DFT results

Au₈Al₃ (R-3c, rhombohedral) by r²SCAN → Au 5d projected DOS at the Fermi level (states/eV per Au atom) 0.052, Al 3p projected DOS at the Fermi level (states/eV per Al atom) 0.21
CuAu₂Zn₄ (R-3m, rhombohedral) by r²SCAN → Cu 3d projected DOS at the Fermi level (states/eV per Cu atom) 0.084, Au 5d projected DOS at the Fermi level (states/eV per Au atom) 0.056, Zn 3d projected DOS at the Fermi level (states/eV per Zn atom) 0.006